- CdI$_{2}$-type bilayer ZnCl$_{2}$, parallel layers, stacking AbC BcA, site letters run upward through the stack, cations lowercase and anions uppercase: r2SCAN+rVV10 (remark: not checked against measurements) valence band maximum relative to the vacuum above (at 0.19 of the way from Γ to M) -8.144 eV, share of the valence band maximum on layer 1 from the bottom 50 %, share of the valence band maximum on layer 2 from the bottom 50 %, conduction band minimum relative to the vacuum above (at M) -3.009 eV, share of the conduction band minimum on layer 1 from the bottom 50 %, share of the conduction band minimum on layer 2 from the bottom 50 %
- SnSe$_{2}$-supported SnSSe layer (S-Sn-Se upward) in AbC AcB registry, stacking sequence read from the bottom up, capital letters denote anions, lattice-matched by strain: HSE06 on r2SCAN+rVV10 geometries (remark: not checked against measurements) valence band maximum relative to the vacuum above (at 0.24 of the way from Γ to M) -6.151 eV, share of the valence band maximum on layer 1 from the bottom 100 %, share of the valence band maximum on layer 2 from the bottom 0.00 %, conduction band minimum relative to the vacuum above (at M) -4.964 eV, share of the conduction band minimum on layer 1 from the bottom 11 %, share of the conduction band minimum on layer 2 from the bottom 89 %
- SnS-type SnGeSeTe monolayer with Ge and Te on top and Sn and Se on the bottom, structure relaxed starting from a polar configuration: r2SCAN+rVV10 (remark: not checked against measurements) valence band maximum relative to the vacuum above (at 0.80 of the way from Γ to X) -4.576 eV, conduction band minimum relative to the vacuum above (at 0.11 of the way from Y to S) -3.588 eV
- van der Waals bilayer of MoSSe in AbA BcB registry with the S sides of its two S-Mo-Se layers facing each other, compressive normal stress of 2 GPa across the layers, letters run bottom to top, capital letters denote anions: r2SCAN+rVV10 (remark: not checked against measurements) valence band maximum relative to the vacuum above (at Γ) -4.752 eV, share of the valence band maximum on layer 1 from the bottom 46 %, share of the valence band maximum on layer 2 from the bottom 54 %, conduction band minimum relative to the vacuum above (at K) -3.949 eV, share of the conduction band minimum on layer 1 from the bottom 100 %, share of the conduction band minimum on layer 2 from the bottom 0.00 %
- antiparallel bilayer of MoGe2N4 in AbBcBbA BaAcAaB stacking, site letters run upward through the stack, cations lowercase and anions uppercase: r2SCAN+rVV10 (remark: not checked against measurements) valence band maximum relative to the vacuum above (at Γ) -5.490 eV, share of the valence band maximum on layer 1 from the bottom 50 %, share of the valence band maximum on layer 2 from the bottom 50 %, conduction band minimum relative to the vacuum above (at K) -4.497 eV, share of the conduction band minimum on layer 1 from the bottom 50 %, share of the conduction band minimum on layer 2 from the bottom 50 %
- ZrSSe (Se-Zr-S from the bottom) on GaSe bilayer with the GaSe layer on AbbA and the ZrSSe layer on BaC sites, stacking sequence read from the bottom up, capital letters denote anions, lattice-matched by strain: rev-vdW-DF2 with spin-orbit coupling (remark: not checked against measurements) valence band maximum relative to the vacuum above (at 0.14 of the way from Γ to K) -5.848 eV, share of the valence band maximum on layer 1 from the bottom 82 %, share of the valence band maximum on layer 2 from the bottom 18 %, conduction band minimum relative to the vacuum above (at M) -5.295 eV, share of the conduction band minimum on layer 1 from the bottom 1 %, share of the conduction band minimum on layer 2 from the bottom 99 %
- monolayer GaSe-type AlSe on a polar monolayer of CuInP2Se6, √3×√3 on 1×1 cells, rotated by 30°, the polar layer strained to fit, the polar layer's dipole away from GaSe-type AlSe, which lies on its side without the Cu: HSE06 on r2SCAN+rVV10 geometries (remark: not checked against measurements) valence band maximum relative to the vacuum above (at 0.57 of the way from Γ to M in the supercell's folded zone) -6.270 eV, share of the valence band maximum on layer 1 from the bottom 11 %, share of the valence band maximum on layer 2 from the bottom 89 %, conduction band minimum relative to the vacuum above (at Γ in the supercell's folded zone) -4.492 eV, share of the conduction band minimum on layer 1 from the bottom 98 %, share of the conduction band minimum on layer 2 from the bottom 2 %
- bilayer of GaSe-type GaInSe2 (Se-Ga-In-Se from the bottom) on SnSe2 in AbC AccA stacking, stacking sequence read from the bottom up, capital letters denote anions, lattice-matched by strain: rev-vdW-DF2 (remark: not checked against measurements) valence band maximum relative to the vacuum above -6.089 eV, conduction band minimum relative to the vacuum above -5.597 eV
- stack of two identically oriented MoSi$_{2}$N$_{4}$ monolayers in the AbBcBbA BcCaCcB arrangement, biaxial strain of -2%, stacking sequence read from the bottom up, capital letters denote anions: rev-vdW-DF2 (remark: not checked against measurements) valence band maximum relative to the vacuum above -5.718 eV, conduction band minimum relative to the vacuum above -3.596 eV
- 3-layer stack of α-In2Se3 (fourfold side down) in AbBcA CaAbC BcCaB stacking, site letters run upward through the stack, cations lowercase and anions uppercase: rev-vdW-DF2 with spin-orbit coupling (remark: not checked against measurements; rough, as the gap is nearly or fully closed) valence band maximum relative to the vacuum above (at 0.30 of the way from Γ to M) -6.458 eV, share of the valence band maximum on layer 1 from the bottom 0.00 %, share of the valence band maximum on layer 2 from the bottom 0.00 %, share of the valence band maximum on layer 3 from the bottom 100 %, conduction band minimum relative to the vacuum above (at 0.15 of the way from Γ to K) -6.518 eV, share of the conduction band minimum on layer 1 from the bottom 23 %
- bilayer of WSiGeN4 (N-Ge-N-W-N-Si-N from the bottom) on WSi2N4 in AbBcBbA BaAcAaB stacking, stacking sequence read from the bottom up, capital letters denote anions, lattice-matched by strain: r2SCAN+rVV10 (remark: not checked against measurements) valence band maximum relative to the vacuum above (at Γ) -4.506 eV, share of the valence band maximum on layer 1 from the bottom 98 %, share of the valence band maximum on layer 2 from the bottom 2 %, conduction band minimum relative to the vacuum above (at K) -3.102 eV, share of the conduction band minimum on layer 1 from the bottom 0.00 %, share of the conduction band minimum on layer 2 from the bottom 100 %
- 5-layer stack of H-MoTe2 in AbA CaC AbA BcB CaC stacking, site letters run upward through the stack, cations lowercase and anions uppercase: LDA (remark: not checked against measurements) valence band maximum relative to the vacuum above -5.074 eV, conduction band minimum relative to the vacuum above -4.367 eV
- antiparallel ZnBr$_{2}$/HfSe$_{2}$ heterobilayer (CdI$_{2}$-type ZnBr$_{2}$ on top) in AbC AcB stacking, stacking sequence read from the bottom up, capital letters denote anions, lattice-matched by strain: rev-vdW-DF2 with spin-orbit coupling (remark: not checked against measurements) valence band maximum relative to the vacuum above (at Γ) -5.374 eV, share of the valence band maximum on layer 1 from the bottom 100 %, share of the valence band maximum on layer 2 from the bottom 0.00 %, conduction band minimum relative to the vacuum above (at M) -5.045 eV, share of the conduction band minimum on layer 1 from the bottom 100 %, share of the conduction band minimum on layer 2 from the bottom 0.00 %
- a bilayer of ZrSSe (S-Zr-Se from the bottom) on HfSe2 in AbC BaC stacking, sites lettered from the bottom, anions in capitals, strained to a common lattice: LDA (remark: not checked against measurements) valence band maximum relative to the vacuum above -5.689 eV, conduction band minimum relative to the vacuum above -5.465 eV
- 6-layer stack of BN in Ab Bc Ab Ca Bc Ca stacking, site letters run upward through the stack, cations lowercase and anions uppercase: rev-vdW-DF2 (remark: not checked against measurements) valence band maximum relative to the vacuum above -5.952 eV, conduction band minimum relative to the vacuum above -1.925 eV
- bilayer of BiTeCl (Te-Bi-Cl from the bottom) on BiTeCl (Cl-Bi-Te from the bottom) in AcB AcB stacking, site letters run upward through the stack, cations lowercase and anions uppercase: optB86b-vdW (remark: not checked against measurements) valence band maximum relative to the vacuum above -6.472 eV, conduction band minimum relative to the vacuum above -5.211 eV
- a parallel bilayer of MgCl2 on PtSe2 in AbC BcA stacking, sites lettered from the bottom, anions in capitals, strained to a common lattice: HSE06 on r2SCAN+rVV10 geometries (remark: not checked against measurements) valence band maximum relative to the vacuum above (at Γ) -5.916 eV, share of the valence band maximum on layer 1 from the bottom 100 %, share of the valence band maximum on layer 2 from the bottom 0.00 %, conduction band minimum relative to the vacuum above (at 0.44 of the way from Γ to M) -4.012 eV, share of the conduction band minimum on layer 1 from the bottom 99 %, share of the conduction band minimum on layer 2 from the bottom 1 %
- a parallel bilayer of CaI2 in AbC AbC stacking, sites lettered from the bottom, anions in capitals: rev-vdW-DF2 (remark: not checked against measurements) valence band maximum relative to the vacuum above -6.776 eV, conduction band minimum relative to the vacuum above -3.090 eV
- parallel bilayer of GaSe-type AlSe on ZrS$_{2}$ in AbC AbbA stacking, stacking sequence read from the bottom up, capital letters denote anions, lattice-matched by strain: HSE06 on r2SCAN+rVV10 geometries (remark: not checked against measurements) valence band maximum relative to the vacuum above (at 0.28 of the way from Γ to K) -6.331 eV, share of the valence band maximum on layer 1 from the bottom 9 %, share of the valence band maximum on layer 2 from the bottom 91 %, conduction band minimum relative to the vacuum above (at M) -5.012 eV, share of the conduction band minimum on layer 1 from the bottom 99 %, share of the conduction band minimum on layer 2 from the bottom 1 %
- a bilayer of HfSSe (Se-Hf-S from the bottom) on HfSSe (S-Hf-Se from the bottom) in AbC BcA stacking, sites lettered from the bottom, anions in capitals: rev-vdW-DF2 (remark: not checked against measurements) valence band maximum relative to the vacuum above -5.861 eV, conduction band minimum relative to the vacuum above -5.258 eV
- AbC BcA stacking configuration of the parallel MgBr$_{2}$-on-SnSe$_{2}$ bilayer, stacking sequence read from the bottom up, capital letters denote anions, lattice-matched by strain: LDA (remark: not checked against measurements) valence band maximum relative to the vacuum above -5.966 eV, conduction band minimum relative to the vacuum above -5.307 eV
- antiparallel ZnBr$_{2}$/PtSe$_{2}$ heterobilayer (CdI$_{2}$-type ZnBr$_{2}$ on top) in AbC BaC stacking, stacking sequence read from the bottom up, capital letters denote anions, lattice-matched by strain: rev-vdW-DF2 with spin-orbit coupling (remark: not checked against measurements) valence band maximum relative to the vacuum above (at Γ) -5.552 eV, share of the valence band maximum on layer 1 from the bottom 100 %, share of the valence band maximum on layer 2 from the bottom 0.00 %, conduction band minimum relative to the vacuum above (at 0.44 of the way from Γ to M) -4.402 eV, share of the conduction band minimum on layer 1 from the bottom 97 %, share of the conduction band minimum on layer 2 from the bottom 3 %
- single PtSe$_{2}$ sheet on a polar monolayer Al$_{2}$Se$_{3}$ substrate of the α-In$_{2}$Se$_{3}$ structure type, 1×1 polar layer strained to the 1×1 PtSe$_{2}$ lattice, with its polarization and tetrahedrally coordinated side toward the overlayer: optB86b-vdW (remark: not checked against measurements) valence band maximum relative to the vacuum above -4.880 eV, conduction band minimum relative to the vacuum above -4.464 eV
- HfSe$_{2}$-supported SnSSe layer (Se-Sn-S upward) in AbC AcB registry, stacking sequence read from the bottom up, capital letters denote anions, lattice-matched by strain: rev-vdW-DF2 with spin-orbit coupling (remark: not checked against measurements) valence band maximum relative to the vacuum above (at Γ) -5.822 eV, share of the valence band maximum on layer 1 from the bottom 98 %, share of the valence band maximum on layer 2 from the bottom 2 %, conduction band minimum relative to the vacuum above (at M) -5.641 eV, share of the conduction band minimum on layer 1 from the bottom 4 %, share of the conduction band minimum on layer 2 from the bottom 96 %